Calculated properties

Within HSE, an interstitial H atom near the interface of a SiO2 layer on Si(111) (5.3 Å into the amorphous SiO2 from interface 2, bonded to 1 O at charge +1, bonded to 1 Si at charge -1) (remark: one site in one model; shallow levels aren't counted) is found to have a thermodynamically stable charge state with the Fermi level at the Si valence band maximum of 1 e and a stable charge q with the Fermi energy at the bottom of the Si conduction band of -1 e. Within HSE, an O vacancy near the interface of HfO2/SiO2 on Si(110) (0.9 Å into the amorphous HfO2 from interface 2, the first interface of SiO2 with HfO2, at a site bonded to 3 Hf) (remark: one site in one model; shallow levels aren't counted; a lower structure may be missing) is found to have a thermodynamically stable charge state with the Fermi level at the Si valence band maximum of 2 e and a stable charge q with the Fermi energy at the bottom of the Si conduction band of 0.00 e.